At the HISS level, the Al(Zr)–H(i) pair in HfZrO4 (Pc) (net magnetization 1 μB (q = -1), 0 μB (q = -2), metastable geometry for q = -2) (remark: one charge is never the lowest (negative U); the host also self-traps holes; such values missed their lab check) shows a PL band width W(0 K) for hole capture by the -2 state of 0.51 eV.
At the DFT (r2SCAN) level, a Te(O) center in sapphire (Al2O3) (spin magnetic moments of 0 and 1 μB in charge states +4 and +3, respectively) (remark: it has rearranged away from the named sites; one charge is never the lowest (negative U); an unsure charge correction; such values missed their lab check) shows an emission bandwidth at 0 K for electron capture by a center of charge +4 of 0.66 eV and a PL band width W(0 K) for hole capture by the +3 state of 0.64 eV.
According to DFT (r2SCAN), N on O's site in monoclinic ZrO2 (P21/c) (on the O site with 3 Zr neighbours at a mean 2.09 Å, net spin 1 μB at charge 0 and 0 μB at charge -1, in a metastable form at charge -1) (remark: one charge is never the lowest (negative U); such values missed their lab check) has an emission bandwidth at 0 K for electron capture by a center of charge 0 of 0.54 eV.
According to DFT (r2SCAN), the Cl(C)–H(i) pair in 4H-SiC (quasi-cubic C site, spin moment 0 μB in charge state +2 and 1 μB in charge state +1) (remark: depends on the cell's size; such values missed their lab check) has an emission bandwidth at 0 K for electron capture by a center of charge +2 of 0.27 eV and a PL band width W(0 K) for hole capture by the +1 state of 0.46 eV.
At the DD-r2SCAN level, Ca on Ga's site next to a vacancy of O in β-Ga2O3 (C2/m) (on the Ga site with 6 O neighbours at a mean 2.00 Å and the O site with 3 Ga neighbours at a mean 1.87 Å, net spin 1 μB at charge 0 and 0 μB at charge -1, in a metastable form at charge 0) (remark: one charge is never the lowest (negative U); such values missed their lab check) shows an emission bandwidth at 0 K for electron capture by a center of charge 0 of 0.55 eV.
At the DD-r2SCAN level, the Ta(Hf)–H(i) pair in monoclinic HfO2 (spin magnetic moments of 0 and 1 μB in charge states 0 and -1, respectively) (remark: the host also self-traps holes; such values missed their lab check) shows a PL band width W(0 K) for hole capture by the -1 state of 0.53 eV.
At the hybrid DFT (HSE06) level, the Se(Si)–Cl(i) pair in diamond cubic Si (spin magnetic moments of 0 and 1 μB in charge states +1 and 0, respectively) (remark: it has rearranged away from the named sites; depends on the cell's size; such values missed their lab check) shows a PL band width W(0 K) for hole capture by the 0 state of 0.05 eV.
At the DD-r2SCAN level, an As(Al) center in wurtzite AlN (spin magnetic moments of 0 and 1 μB in charge states +2 and +1, respectively) (remark: one charge is never the lowest (negative U); such values missed their lab check) shows an emission bandwidth at 0 K for electron capture by a center of charge +2 of 0.60 eV and a PL band width W(0 K) for hole capture by the +1 state of 0.77 eV.
According to DFT (r2SCAN), a Co(La) center in A-type La2O3 (net magnetization 3 μB (q = -1), 2 μB (q = -2), metastable geometry for q = -1) (remark: it has rearranged away from the named sites; such values missed their lab check) has an emission bandwidth at 0 K for electron capture by a center of charge -1 of 0.45 eV.
According to HISS, a Pd(Ga) center in ZB GaAs (spin magnetic moments of 2 and 3 μB in charge states +1 and 0, respectively) (remark: the spin is unsure; such values missed their lab check) has an emission bandwidth at 0 K for electron capture by a center of charge +1 of 0.10 eV.
According to DD-r2SCAN, Al on Si's site next to O on N's site in β-Si3N4 (P63/m) (on the N site with 3 Si neighbours at a mean 1.73 Å, net spin 1 μB at charge -1 and 0 μB at charge -2) (remark: one charge is never the lowest (negative U); the pair isn't bound at some charges; such values missed their lab check) has a PL band width W(0 K) for hole capture by the -2 state of 0.65 eV.
At the hybrid DFT (HSE06) level, a Cr(Sn) center in rutile SnO2 (spin magnetic moments of 1 and 2 μB in charge states +1 and 0, respectively) (remark: the spin is unsure; such values missed their lab check) shows an emission bandwidth at 0 K for electron capture by a center of charge +1 of 0.51 eV.
At the DD-r2SCAN level, the As(N)–N(i) pair in hexagonal GaN (spin magnetic moments of 1 and 0 μB in charge states +2 and +1, respectively) (remark: it has rearranged away from the named sites; one charge is never the lowest (negative U); the pair isn't bound at some charges; such values missed their lab check) shows an emission bandwidth at 0 K for electron capture by a center of charge +2 of 0.42 eV and a PL band width W(0 K) for hole capture by the +1 state of 0.39 eV.
According to hybrid DFT (HSE06), a Pt(Ti) center in rutile (TiO2) (spin magnetic moments of 1 and 0 μB in charge states -1 and -2, respectively) (remark: the spin is unsure; depends on the cell's size; the host also self-traps holes; such values missed their lab check) has a PL band width W(0 K) for hole capture by the -2 state of 0.42 eV.
At the DD-r2SCAN level, a Va(As) center in zinc-blende AlAs (F-43m) (spin magnetic moments of 0 and 1 μB in charge states +1 and 0, respectively) (remark: one charge is never the lowest (negative U); such values missed their lab check) shows a PL band width W(0 K) for hole capture by the 0 state of 0.23 eV.
According to DD-r2SCAN, a Cr(In) center in ZB InP (spin magnetic moments of 2 and 3 μB in charge states +1 and 0, respectively) (remark: may be a broken-symmetry spin state; such values missed their lab check) has an emission bandwidth at 0 K for electron capture by a center of charge +1 of 0.15 eV.